Computed values

harmonic transition-state theory on r2SCAN+rVV10//rev-vdW-DF2 run on the reaction HCOOH* → HCO* + OH* on Rh(111) precovered with 1.9 (MeCp) per nm², 1.57 nm² cell (remark: the same calculation in rev-vdW-DF2 missed its lab check on clean surfaces' barriers; any barrier to entering the layer is left out; the slab's lower magnetic state isn't used) finished: log10(reaction probability per collision from the gas) at 300 °C, site blocking by the layer ignored = -0.3
harmonic transition-state theory on rev-vdW-DF2 run on *MoO2Cl2 → *MoOCl2 + *O on Mo(321) predosed with silicon to 5.4 atoms nm⁻², A = 1.11 nm² (remark: this method missed its lab check on clean surfaces' barriers; may be too fast, as any rise to the separated fragments isn't counted) finished: reactive sticking coefficient at 300 °C (log10) = 0.0